| compound | system | method | remark | result |
|---|---|---|---|---|
| aqueous equilibrium [CoCl4(H2O)2]⁻ ⇌ [CoCl4(OH)]²⁻ + H2O + H⁺ | - | PBE0-D3(BJ)/SMD//B3LYP-D4 with 12 explicit outer waters | the same calculation in ωB97M-V/SMD missed its lab check; the method's mean absolute error on like measurements is 2.2 log units; a closed shell was kept, though an open one is lower | ionisation constant pKa at 25 °C 1.0 |
| loss of H⁺ from CH4S to give CH3S⁻ in water | ligand, in any protonation state: methanethiolate | ωB97M-V/SMD//B3LYP-D4 with 12 explicit outer waters plus a DLPNO-CCSD(T) correction found without them | the method's mean absolute error on like measurements is 1.0 log units; a structure keeps a stray imaginary mode | ionisation constant pKa at 25 °C 10.2 |
| [PbCl(H2O)3]⁺(aq) = [PbCl(OH)(H2O)2](aq) + H⁺(aq) | - | ωB97M-V/SMD//B3LYP-D4 with 12 explicit outer waters plus a DLPNO-CCSD(T) correction found without them | the same calculation in ωB97M-V/SMD missed its lab check; the method's mean absolute error on like measurements is 1.9 log units | ionisation constant pKa at 25 °C 9.5 |
| aqueous equilibrium [Ge(C4H4O6)(OH)3(H2O)]⁻ ⇌ [Ge(C4H3O6)(OH)3]²⁻ + H2O + H⁺ | ligand, in any protonation state: L-tartrate | ωB97M-V/SMD//B3LYP-D4 with 12 explicit outer waters | this method missed its lab check; the method's mean absolute error on like measurements is 1.6 log units | ionisation constant pKa at 25 °C 5.4; standard Gibbs free energy of reaction at 25 °C 30.9 kJ mol⁻¹ |
| aqueous-phase deprotonation step [NbO(H2PO4)(OH)2(H2O)2] → [NbO(HPO4)(OH)2(H2O)]⁻ + H2O + H⁺ | ligand, in any protonation state: phosphate | ωB97M-V/SMD//B3LYP-D4 with no outer waters and a literature proton hydration energy | this method missed its lab check; the method's mean absolute error on like measurements is 4.1 log units | ionisation constant pKa at 25 °C -1.4; standard Gibbs free energy of reaction at 25 °C -8.2 kJ mol⁻¹ |
| reaction [NbO(H3SiO4)(OH)2(H2O)2](aq) ⇌ [NbO(H3SiO4)(OH)3(H2O)]⁻(aq) + H⁺(aq) | ligand, in any protonation state: silicate | PBE0-D3(BJ)/SMD//B3LYP-D4 with 12 explicit outer waters | the same calculation in ωB97M-V/SMD missed its lab check; the method's mean absolute error on like measurements is 2.2 log units | ionisation constant pKa at 25 °C 5.6 |
| proton dissociation step [Co(H2O)6]^2+ <=> [Co(OH)(H2O)5]^+ + H^+ in water | - | LC-ωPBE-D3(BJ)/SMD//B3LYP-D4 with no outer waters and a literature proton hydration energy | the same calculation in ωB97M-V/SMD missed its lab check; the method's mean absolute error on like measurements is 4.1 log units | ionisation constant pKa at 25 °C 10.7 |
| aqueous equilibrium [PO3(OH)]²⁻ ⇌ [PO4]³⁻ + H⁺ | - | ωB97M-V/SMD//B3LYP-D4 with no outer waters and a literature proton hydration energy | this method missed its lab check; the method's mean absolute error on like measurements is 4.1 log units | ionisation constant pKa at 25 °C 21.2; standard Gibbs free energy of reaction at 25 °C 120.8 kJ mol⁻¹ |
| [FeCl(H2O)5]⁺(aq) = [FeCl(OH)(H2O)4](aq) + H⁺(aq) | - | LC-ωPBE-D3(BJ)/SMD//B3LYP-D4 with no outer waters and a literature proton hydration energy | the same calculation in ωB97M-V/SMD missed its lab check; the method's mean absolute error on like measurements is 4.1 log units | ionisation constant pKa at 25 °C 11.9 |
| reaction [Ru(C6H5N3)(H2O)5]³⁺ ⇌ [Ru(C6H5N3)(OH)(H2O)4]²⁺ + H⁺ in aqueous solution | ligand, in any protonation state: benzotriazole | ωB97M-V/C-PCM//B3LYP-D4 with no outer waters and a literature proton hydration energy | the same calculation in ωB97M-V/SMD missed its lab check | ionisation constant pKa at 25 °C -14.6 |
| [LaF(H2O)8]²⁺ = [LaF(OH)(H2O)6]⁺ + H2O + H⁺ (aqueous) | - | PBE0-D3(BJ)/SMD//B3LYP-D4 with 12 explicit outer waters | the same calculation in ωB97M-V/SMD missed its lab check; the method's mean absolute error on like measurements is 2.2 log units | ionisation constant pKa at 25 °C 7.3 |
| the aqueous equilibrium [WOF4(OH)]⁻ ⇌ [WO2F4]²⁻ + H⁺ | - | PBE0-D3(BJ)/SMD//B3LYP-D4 with 12 explicit outer waters | the same calculation in ωB97M-V/SMD missed its lab check; the method's mean absolute error on like measurements is 2.2 log units | ionisation constant pKa at 25 °C -1.8 |